Simulation summary

Compound  Symmetry  Case  Theory  Result  expt.
Ta3W2Mo  Cmmm  -  DFT-PBEsol  density of states within about 0.4 eV of the Fermi energy 0.736 states/eV per atom  -
monoclinic LiN3  C2/m, no. 12  -  PET-MAD-S 1.6 (machine-learned potential)  V/N 11 Å³/atom  -
trigonal TiVN (11-20) surface  P3m1, no. 156  7.2 Å thick  EV93  density of states within about 0.2 eV of the Fermi energy 0.638 states/eV per atom; electron spin polarization in an energy window around EF 1.06 %; highest spin magnetic moment among all atomic sites 0.831 μB  -
In4GaP5  I-4  (100) surface, 9.1 Å film  DFT-HSE06  computed minimum vertical band gap 1.763 eV  bulk Ga0.2In0.8P (alloy, F-43m): band gap 1.54 eV (single crystal, 300 K, direct, absorption)
ramsdellite-type TiO2  -  Ag replacing Ti (Ag(Ti)), 1 of 8 replaced  mTASK  total spin magnetic moment of the cell 1 μB; highest spin magnetic moment among all atomic sites 0.456 μB  -
Hf2Co3Ge  -  (10-10) film, about 9 Å thick (on the ordered crystal's own axes), with Mn for the outermost Co  HISS  magnetic moment per atom 0.8 μ_B/atom  -
triclinic Ti2Co3NiSiGe3  P1, no. 1  -  PET-OMat-S (machine-learned potential)  V/N 14 Å³/atom  -
orthorhombic CrAlSe3  Cmc21, no. 36  two-dimensional crystal, 2 ML  DFT-HSE06  magnetic moment per atom 0.6 μ_B/atom  -